DFT results

r2SCAN meta-GGA run on LaSF (space group P63/mmc) finished: theoretical smallest direct gap = 2.347 eV [experiment: LaSF (tetragonal, PbFCl type, P4/nmm): optical gap 3.0 eV (diffuse reflectance)]
HSE06 hybrid DFT run on Na₂AgTlF₆ (space group No. 146), 5 GPa finished: theoretical smallest direct gap = 2.837 eV
HSE06 hybrid DFT run on Ca₄N₂Se (space group No. 63), 5 GPa finished: theoretical smallest direct gap = 2.034 eV
DFT-LDA run on BaCdAsF (space group No. 129) finished: theoretical smallest direct gap = 0.958 eV
TPSSh run on Sn₂SiGe₃Se₁₂ (space group No. 1) finished: theoretical smallest direct gap = 1.990 eV
HSE06+D3 run on C₁₄H₁₄F₂N₂OZn (space group No. 2) finished: theoretical smallest direct gap = 2.829 eV
DD-RSH-CAM run on ordered ZnS₀.₈Te₀.₂ (space group No. 82) finished: theoretical smallest direct gap = 3.244 eV
DD-RSH-CAM run on ScOF (space group No. 166) finished: theoretical smallest direct gap = 8.259 eV